FeCo3Pt (P2_1/m, No. 11), ε_biax = +1.5% in the (001) plane, all other strains zero
functional: HSE06
average DOS within approximately ±0.2 eV of the Fermi level: 0.280 states/eV per atom
spin polarization P close to the Fermi level: -31.36 %
maximum local spin moment: 3.425 μB

CoNiCu (P4/nmm, No. 129)
functional: r2SCAN
average DOS within approximately ±0.2 eV of the Fermi level: 0.707 states/eV per atom
spin polarization P close to the Fermi level: -55.84 %
maximum local spin moment: 1.918 μB

Hf2FeIr3 (Cmmm, No. 65)
functional: LDA
average DOS within approximately ±0.2 eV of the Fermi level: 0.831 states/eV per atom
spin polarization P close to the Fermi level: -37.05 %
maximum local spin moment: 1.754 μB

cubic SrVO3 (Pm-3m)
functional: r2SCAN+SOC
average DOS within approximately ±0.2 eV of the Fermi level: 0.294 states/eV per atom
maximum local spin moment: 1.008 μB
largest orbital moment magnitude on any atom: 0.021 μB

UFe3B2 (P6/mmm, No. 191)
functional: rSCAN
average DOS within approximately ±0.2 eV of the Fermi level: 0.479 states/eV per atom

La5SeP4 (R-3m)
functional: GAM
average DOS within approximately ±0.2 eV of the Fermi level: 0.440 states/eV per atom

Cu4Si (I4/m, No. 87), uniaxially strained by -0.5% along [110]
functional: OFR2
average DOS within approximately ±0.2 eV of the Fermi level: 0.259 states/eV per atom

TiNbN (P4/nmm, No. 129)
functional: HSE06
average DOS within approximately ±0.2 eV of the Fermi level: 0.319 states/eV per atom
Hill shear modulus: 102.1 GPa
Hill Young's modulus E_H: 268.5 GPa
single-crystal elastic constant C11: 412.8 GPa
single-crystal elastic constant C12: 175.9 GPa
single-crystal elastic constant C13: 148.2 GPa

NbPd2 (Immm, No. 71), uniaxially strained by +3% along [100]
functional: r2SCAN+D3(BJ)-ATM+SOC
average DOS within approximately ±0.2 eV of the Fermi level: 0.593 states/eV per atom
average band velocity magnitude at E_F: 5.146 10⁵ m/s

Ru2RhNi2Ga5 (R-3m, No. 166), uniaxially strained by -1% along [0001]
functional: rSCAN
average DOS within approximately ±0.2 eV of the Fermi level: 0.385 states/eV per atom

V2GaC (P63/mmc), +2% biaxial strain in the (0001) plane, other dimensions held
functional: HSE12
average DOS within approximately ±0.2 eV of the Fermi level: 0.387 states/eV per atom
E_strained − E_unstrained: 13.62 meV per atom
average in-plane stress (σ_xx + σ_yy)/2 (tensile > 0): 8.713 GPa

Nb2PtPd3 (Pmm2, No. 25), ε_biax = +1.5% in the (100) plane, all other strains zero
functional: r2SCAN-L
average DOS within approximately ±0.2 eV of the Fermi level: 0.641 states/eV per atom

NiIrPt (Imma, No. 74), at 4.5 GPa
functional: BLYP
average DOS within approximately ±0.2 eV of the Fermi level: 1.499 states/eV per atom

W3Ag2Ni (P4/mmm, No. 123)
functional: MS-B86bl
average DOS within approximately ±0.2 eV of the Fermi level: 0.788 states/eV per atom

Sr3Zn4Si2 (C2/m), at 1.5 GPa
functional: WC
average DOS within approximately ±0.2 eV of the Fermi level: 0.393 states/eV per atom

Ba3SrAu2O (C2/m, No. 12), uniaxially strained by +1% along [010]
functional: PBEsol
remark: doubtful: it relaxed to a cell whose proportions differ from the given one's by over 8%
average DOS within approximately ±0.2 eV of the Fermi level: 0.742 states/eV per atom
E_strained − E_unstrained: 0.187 meV per atom
uniaxial stress (tension positive): 0.327 GPa

Au2SnP2 (P-3m1, No. 164)
functional: LAK
average DOS within approximately ±0.2 eV of the Fermi level: 0.429 states/eV per atom

Nb8Cd (I4/mmm, No. 139)
functional: BLYP
average DOS within approximately ±0.2 eV of the Fermi level: 1.019 states/eV per atom

Y4CuAg2In (R-3m, No. 166)
functional: vdW-DF-C09
average DOS within approximately ±0.2 eV of the Fermi level: 0.783 states/eV per atom

NaBiTa2O6 (Fm-3m, No. 225)
functional: PBEsol
average DOS within approximately ±0.2 eV of the Fermi level: 0.350 states/eV per atom

MgPt2 (Fd-3m, No. 227)
functional: WC
average DOS within approximately ±0.2 eV of the Fermi level: 0.688 states/eV per atom

TaIr (P4/nmm, No. 129)
functional: rSCAN
average DOS within approximately ±0.2 eV of the Fermi level: 0.828 states/eV per atom
average band velocity magnitude at E_F: 4.327 10⁵ m/s

Mg4PdPt2 (R-3m, No. 166)
functional: HSE06
average DOS within approximately ±0.2 eV of the Fermi level: 0.271 states/eV per atom
Hill shear modulus: 36.66 GPa
Hill Young's modulus E_H: 97.05 GPa
single-crystal elastic constant C11: 147.9 GPa
single-crystal elastic constant C12: 75.45 GPa
single-crystal elastic constant C13: 60.49 GPa

Ni5FeCo4 (P4/mmm, No. 123)
functional: SOGGA
average DOS within approximately ±0.2 eV of the Fermi level: 1.419 states/eV per atom
spin polarization P close to the Fermi level: -78.70 %
maximum local spin moment: 2.698 μB